trigonal ordered HgBe2S1.5Se1.5 (space group P3m1) by r2SCAN+D4 (remark: doubtful: it includes the strain energy of another functional's geometry) → formation energy -0.71 eV per atom
tetragonal AgIn2LiSe4 (space group I-4) by WC → formation energy -0.60 eV per atom
orthorhombic AuCuSc (space group Cmcm) by r2SCAN+rVV10 → formation energy -0.56 eV per atom
monoclinic ordered LiInS0.5Te1.5 (space group C2) by PBEsol → formation energy -0.66 eV per atom
hexagonal Al2PdPtZr2 (space group P-6m2) by PBEsol → formation energy -0.86 eV per atom
tetragonal dilead silicate (Pb2SiO4) (space group I4/mmm) by RPA@r2SCAN → formation energy -1.83 eV per atom [observed: Pb2SiO4 (phase not stated): formation enthalpy = -1369 kJ/mol (298 K)]
orthorhombic AlGaHgSc (space group Pmmm) by RPA@r2SCAN → formation energy -0.38 eV per atom
rhombohedral CaHfN2 (space group R-3m) by RPA@r2SCAN → formation energy -1.70 eV per atom